First-principles data

## amorphous Si40C44H60 (SiC:H, [H] = 42 at.%), reaction Si-C + H2S → Si-SH + H-C of one molecule with one Si-C bond, at one 1.86 Å bond picked as typical, with the attacked Si bonded to 1 H and 3 C, and the leaving C to 4 Si at angles of 95°, 104° and 109° to the bond
r2SCAN+rVV10 results
remark: the glass is a bond-switching model
zero-point contribution to the precursor-state energy (referenced to the gas-phase molecule and pristine glass): 0.11 eV
transition-state ΔZPE with respect to the free molecule and the bare glass: -0.01 eV
ZPE(products) − ZPE(free reactant molecule) − ZPE(empty glass): 0.14 eV

## amorphous multicomponent oxide with In, Ga and Zn cations in a mole ratio of 10:1:1, Ga atom (neighbours O at 1.87, 1.88, 1.96 and 1.98 Å; H at 1.79 Å; nearest metal Zn at 3.01 Å; 1.79 Å from the defect) at an O vacancy holding one H (charge +1; as H on metal; the missing O was bonded to 1 In, 1 Ga and 1 Zn; nearest metals Ga at 1.8 Å, Zn at 2.0 Å, In at 2.2 Å, In at 3.3 Å and In at 3.7 Å)
r2SCAN ΔSCF results
remark: not checked against measurements; a learned potential made the glass; the structure isn't a minimum in HSE06; without the cell's charged background, about 0.2 eV higher per unit of positive charge
Ga 2p BE shift vs. mean Ga BE of the defect-free film: -0.05 eV

## amorphous In-Ga oxide (In:Ga = 2:1), In atom (bonded to 6 O; 3.18 Å from the defect) at interstitial H (charge +1; as a hydroxyl; nearest metals In at 2.5 Å, In at 2.6 Å, In at 2.8 Å, Ga at 2.8 Å and In at 3.1 Å)
HSE06 on r2SCAN geometries results
remark: such values missed their lab check, which had only other elements; a learned potential made the glass
quadrupole coupling constant C_Q of ¹¹⁵In: -217 MHz

## near-interface N dangling bond back-bonded to three Ga atoms in Si3N4/GaN(1-100), 1.1 Å into the GaN from interface 2
HSE06 hybrid DFT results
remark: one site in one model
spin-only total magnetic moment of the supercell, charge state 0: 1 μ_B
N–Ga bond length, the shortest bond of the N atom, in charge state 0: 1.894 Å
intrinsic atomic orbital charge, N atom, q = 0: -0.59 e
largest Hirshfeld-projected spin on any one atom, an N atom, charge state 0: 0.73 μ_B

## surface reaction CH2C(O)O_ads → CHC(O)O_ads + H_ads on single-crystal Rh(100)
optB88-vdW//rev-vdW-DF2 results
remark: not checked against measurements
ΔrE for separately adsorbed species: 0.22 eV

## amorphous Sc2O3, one Ne atom, at one cell's lowest site, centred 1.94 Å from the nearest atom of the undisturbed glass, closest contact Ne to O 2.42 Å
PBE0-D3(BJ) on r2SCAN+rVV10 geometries results
remark: not checked against measurements; a learned potential made the glass; bonds of the glass change
insertion energy (from the gas phase, negative when bound): 0.99 eV

## Ga2O3 with an amorphous structure, O atom (bonded to 3 Ga; 3.36 Å from the defect) at interstitial H (charge -1; as a hydroxyl; nearest metals Ga at 2.4 Å, Ga at 2.5 Å, Ga at 2.6 Å, Ga at 2.6 Å and Ga at 2.9 Å)
r2SCAN meta-GGA results
remark: not checked against measurements; a learned potential made the glass; metals trap two of the electrons; includes a lasting rearrangement of the glass; without the cell's charged background, about 0.2 eV higher per unit of positive charge; with the core hole its sign may differ
initial-state O 1s core-level binding energy shift relative to the O average in the defect-free film: -0.01 eV
initial-state chemical shift of the O 1s XPS binding energy from the same atom's defect-free value: -0.21 eV

## As vacancy with 2 added H near the interface of Al2O3 on As-terminated In0.5Ga0.5As(001), 1.1 Å into the In0.5Ga0.5As from interface 1, the upper As-terminated (001) face of In0.5Ga0.5As against Al2O3
HSE06 hybrid DFT results
remark: one site in one model; shallow levels aren't counted
q (E_VBM ≤ EF ≤ E_CBM, In0.5Ga0.5As): 1 e

## near-interface V_O–H defect in the m-HfO2(001)/a-SiO2 stack, 0.6 Å into the amorphous SiO2 from interface 1
HISS results
remark: one site in one model; the passivant doesn't stay bonded at the defect; a nearby site is lower; a lower state of another sort isn't counted; includes a wider rearrangement of the stack; not checked against measurements
binding energy (positive if bound) relative to a free H atom (Fermi level at the VBM of monoclinic HfO2): 5.20 eV
binding energy (positive if bound) relative to a free H atom (Fermi level at mid-gap of monoclinic HfO2): 1.94 eV

## clean rutile TiO2 (110) surface, ordered monolayer of the sulfonic acid C4H10O3S (R-SO3H → RSO3* + H*, R = butyl, H* on a surface anion)
rev-vdW-DF2 results
remark: not checked against measurements; sensitive to the slab's thickness; a small difference, which magnifies errors
differential reaction energy per molecule from 2.61 to 3.49 molecules/nm² (negative = favorable): -1.1 eV

## low quartz (SiO2), complex formed by a Ga atom occupying a Si lattice site and a Ge atom occupying a Si lattice site, charge 0, spin 1/2, about C1 symmetry, nucleus: Si with 4 O at 1.60 to 1.62 Å, 3.62 Å from the atom with the most spin
HSE06 hybrid DFT results
remark: HSE06, which gave the structure, may spread the hole too far; the isotropic part lacks core polarization
²⁹Si HFC Axx (principal value of smallest magnitude): 0.69 MHz
²⁹Si A-tensor principal component of second-largest magnitude: 1.57 MHz
²⁹Si principal hyperfine coupling constant of largest magnitude: 1.69 MHz

## reaction Co(tmeda)Cl2(g) + 3 AlH(CH3)2(g) → CoAl(s) + 2 AlH(CH3)Cl(g) + 4 C2H4(g) + 2 HCN(g) + 11/2 H2(g), tmeda: tetramethylethylenediamine
ωB97M(2) with measured sublimation enthalpies and rev-vdW-DF2's formation energy of the solid results
remark: the same calculation in ωB97M-V missed its lab check
ΔH_298K for the reaction: 3.88 eV

## pristine (111) facet of Ag, ordered monolayer of the carboxylic acid C12H22O2 (R-COOH → RCOO* + ½ H2, R = undec-10-enyl)
optB88-vdW on rev-vdW-DF2 geometries results
remark: not checked against measurements; a small difference, which magnifies errors
differential reaction energy per molecule from 3.97 to 4.63 molecules/nm² (negative = favorable): -1.3 eV
differential reaction energy per molecule from 4.63 to 5.56 molecules/nm² (negative = favorable): -2.2 eV

## GaAs (space group F-43m, no. 216), O on As's site at the As core of the Frank partial of vacancy type, Burgers vector 1/3⟨111⟩, line along ⟨110⟩, fault plane (111), lowest core structure found, one defect per 16.0 Å of line
r2SCAN meta-GGA results
remark: this method missed its lab check in Si; the clean core has a lower form, which was corrected for; includes the potential of a charged line, which depends on the cell
dislocation binding energy of the defect with charge +1, positive if attractive: 1.80 eV
dislocation binding energy of the defect with charge -1, positive if attractive: 1.95 eV

## HfZrO4 (space group Pc), Sr on Hf's site next to W on Hf's site, polar orthorhombic phase, Hf and Zr in alternate (001) planes, charge +1, spin 1/2, about C1 symmetry, nucleus: O with 1 Hf at 2.08 Å, 1 O at 2.08 Å, 1 Zr at 2.10 Å and 1 Sr at 2.32 Å, with the most spin
r2SCAN on HSE06 geometries results
remark: this charge is never the stable one; in a test radical the isotropic part was over 25% off the all-electron value
¹⁷O isotropic hyperfine coupling constant: -85.6 MHz
axial component of the ¹⁷O hyperfine tensor, (A∥ − A_iso)/2: -91.3 MHz

## indium in place of an ruthenium atom in amorphous Ru50Ti50, mean over sites
r2SCAN meta-GGA results
remark: not checked against measurements; a learned potential made the glass; sites were chosen for an easy hop of the host's atom
dopant–vacancy pair binding energy, adjacent Ru vacancy, positive if attractive: 0.17 eV